{"compound": "rutile TiO2 with 1 Hf for Ti in 8 formula units", "system": "(110) film at -2% biaxial strain, space group C2/m, the ideal rutile cell's axes a ≤ b, single domain at 0 K and fixed strain", "method": "GGA-PBEsol", "remark": "the same calculation in r2SCAN+rVV10 missed its lab check; for one orientation of the dopants; undoped rutile TiO2 comes out much too soft", "lowest principal static dielectric constant": 96.4, "second-largest principal static dielectric constant": 102, "maximum static dielectric eigenvalue ε_max": 141}
{"compound": "perovskite CaTiO3 with 1 Ta for Ti and 1 N for O in 8 formula units", "system": "lowest arrangement found, stress-free, space group P1, pseudocubic axes a ≤ b ≤ c, single domain at 0 K and fixed strain", "method": "GGA-PBEsol", "remark": "the same calculation in r2SCAN+rVV10 missed its lab check; functionals disagree on how polar it is; the cell is polar, so this may be a frozen ferroelectric's response; r2SCAN+rVV10 overestimates undoped CaTiO3's permittivity", "lowest principal static dielectric constant": 121, "second-largest principal static dielectric constant": 209, "maximum static dielectric eigenvalue ε_max": 333}